Computed values

Crystal  Case  Functional  Remark  Initial-state In 1s binding-energy shift (relative to its element's mean in the defect-free film) [eV]  Initial-state In 1s binding-energy shift (relative to the same atom without the defect) [eV]
amorphous InGaZnO4  In atom (bonded to 5 O; 3.30 Å from the defect) at interstitial H (charge +1; as a hydroxyl; nearest metals Ga at 2.5 Å, In at 2.6 Å, In at 2.8 Å, Zn at 2.8 Å and Ga at 2.8 Å)  r2SCAN meta-GGA  not checked against measurements; a learned potential made the glass; without the cell's charged background, about 0.2 eV higher per unit of positive charge; with the core hole its sign may differ  0.33  0.06
a-InGaZnO (In:Ga:Zn = 3:1:1)  In atom (bonded to 5 O; 3.13 Å from the defect) at an O vacancy holding one H (charge -1; as H on metal; the missing O was bonded to 3 In and 1 Ga; nearest metals Ga at 1.7 Å, In at 2.4 Å, In at 2.6 Å, In at 2.9 Å and In at 3.4 Å)  r2SCAN meta-GGA  not checked against measurements; a learned potential made the glass; it may ionize in a larger cell; metals trap two of the electrons, and in HSE06 such forms are almost never as stable as charge +1; includes a lasting rearrangement of the glass; without the cell's charged background, about 0.2 eV higher per unit of positive charge; with the core hole its sign may differ  0.09  -0.06
a-InGaZnO (In:Ga:Zn = 2:3:1)  In atom (bonded to 6 O; 3.72 Å from the defect) at an O vacancy (charge +2; the missing O was bonded to 2 Ga and 1 Zn; nearest metals Zn at 1.6 Å, Ga at 2.4 Å, Ga at 2.7 Å, Zn at 3.5 Å and Ga at 3.5 Å)  r2SCAN meta-GGA  not checked against measurements; a learned potential made the glass; without the cell's charged background, about 0.2 eV higher per unit of positive charge; with the core hole its sign may differ  0.08  0.14
amorphous In-Ga-Zn oxide (In:Ga:Zn = 1:1:2)  In atom (with a share of the trapped electrons; neighbours O at 2.19, 2.22, 2.23 and 2.42 Å; nearest metal Zn at 2.85 Å; 3.47 Å from the defect) at an O vacancy holding one H (charge -1; as H on metal; the missing O was bonded to 1 In, 1 Ga and 2 Zn; nearest metals Zn at 2.0 Å, Ga at 2.0 Å, In at 2.1 Å, Zn at 2.3 Å and Zn at 3.4 Å)  r2SCAN meta-GGA  not checked against measurements; a learned potential made the glass; it may ionize in a larger cell; metals trap two of the electrons, and in HSE06 such forms are almost never as stable as charge +1; without the cell's charged background, about 0.2 eV higher per unit of positive charge; with the core hole its sign may differ  0.05  0.16
amorphous In2O3  In atom (bonded to 4 O; 2.77 Å from the defect) at an O vacancy (charge +2; the missing O was bonded to 3 In; nearest metals In at 2.4 Å, In at 2.6 Å, In at 2.8 Å, In at 3.8 Å and In at 3.9 Å)  r2SCAN meta-GGA  not checked against measurements; a learned potential made the glass; without the cell's charged background, about 0.2 eV higher per unit of positive charge; with the core hole its sign may differ  0.44  0.32
amorphous In-Zn oxide (In:Zn = 5:1)  In atom (bonded to 6 O; 2.73 Å from the defect) at interstitial H (charge +1; as a hydroxyl; nearest metals Zn at 2.6 Å, In at 2.7 Å, Zn at 2.8 Å, In at 2.9 Å and In at 3.2 Å)  r2SCAN meta-GGA  not checked against measurements; a learned potential made the glass; without the cell's charged background, about 0.2 eV higher per unit of positive charge; with the core hole its sign may differ  0.05  0.14
a-InGaZnO (In:Ga:Zn = 2:1:1)  In atom (bonded to 6 O; 3.62 Å from the defect) at interstitial H (charge +1; as a hydroxyl; nearest metals In at 2.6 Å, In at 2.8 Å, In at 2.8 Å, In at 3.0 Å and Ga at 3.1 Å)  r2SCAN meta-GGA  not checked against measurements; a learned potential made the glass; without the cell's charged background, about 0.2 eV higher per unit of positive charge; with the core hole its sign may differ  -0.39  0.09
a-InGaZnO (In:Ga:Zn = 3:1:2)  In atom (neighbours O at 2.15, 2.16, 2.20, 2.26 and 2.27 Å; H at 1.78 Å; nearest metal Ga at 3.13 Å; 1.78 Å from the defect) at interstitial H (charge -1; as H on metal; nearest metals In at 1.8 Å, Zn at 1.8 Å, In at 2.8 Å, Zn at 2.8 Å and Zn at 3.0 Å)  r2SCAN meta-GGA  not checked against measurements; a learned potential made the glass; usually not the lowest form at this charge; includes a lasting rearrangement of the glass; without the cell's charged background, about 0.2 eV higher per unit of positive charge; with the core hole its sign may differ  -0.07  0.06
a-InGaZnO (In:Ga:Zn = 10:1:1)  In atom (bonded to 6 O; 3.44 Å from the defect) at interstitial H (charge -1; as a hydroxyl; nearest metals In at 2.6 Å, Ga at 2.7 Å, In at 2.7 Å, In at 3.1 Å and Zn at 3.2 Å)  r2SCAN meta-GGA  not checked against measurements; a learned potential made the glass; metals trap two of the electrons, and in HSE06 such forms are almost never as stable as charge +1; includes a lasting rearrangement of the glass; without the cell's charged background, about 0.2 eV higher per unit of positive charge; with the core hole its sign may differ  0.14  -0.23
a-InGaZnO (In:Ga:Zn = 5:1:6)  In atom (bonded to 5 O; to 6 O without the defect; 3.68 Å from the defect) at an O vacancy (charge +2; the missing O was bonded to 1 In, 1 Ga and 1 Zn; nearest metals Zn at 2.4 Å, Ga at 2.7 Å, In at 2.8 Å, Zn at 3.2 Å and Zn at 3.3 Å)  r2SCAN meta-GGA  not checked against measurements; a learned potential made the glass; without the cell's charged background, about 0.2 eV higher per unit of positive charge; with the core hole its sign may differ  0.08  -0.24
amorphous indium-gallium oxide (1:1 In:Ga)  In atom (bonded to 7 O; to 6 O without the defect; 2.42 Å from the defect) at interstitial H (charge -1; as a hydroxyl; nearest metals In at 2.4 Å, Ga at 2.5 Å, In at 2.5 Å, In at 2.7 Å and Ga at 3.0 Å)  r2SCAN meta-GGA  not checked against measurements; a learned potential made the glass; metals trap two of the electrons, and in HSE06 such forms are almost never as stable as charge +1; includes a lasting rearrangement of the glass; without the cell's charged background, about 0.2 eV higher per unit of positive charge; with the core hole its sign may differ  -0.08  -0.34
a-InGaZnO (In:Ga:Zn = 1:4:1)  In atom (bonded to 6 O; 2.25 Å from the defect) at an O vacancy holding one H (charge +1; as H on metal; the missing O was bonded to 1 In and 2 Ga; nearest metals Ga at 1.7 Å, Ga at 1.9 Å, In at 2.2 Å, Ga at 3.4 Å and In at 3.4 Å)  r2SCAN meta-GGA  not checked against measurements; a learned potential made the glass; without the cell's charged background, about 0.2 eV higher per unit of positive charge; with the core hole its sign may differ  0.05  0.37